Computed values

Compound & Space group & Case & Functional & Bader charge of the Sb atom in charge state +2 [e] & Bader charge of the Sb atom in charge state +1 [e] & Bader charge of the Sb atom in charge state 0 [e] \\
\hline
ordered Ga₀.₇₅Al₀.₂₅P & P4̄3m, no. 215 & Sb incorporated on the Al sublattice (SbAl), atomically ordered alloy & DFT-r2SCAN & 0.87 & 0.81 & 0.77 \\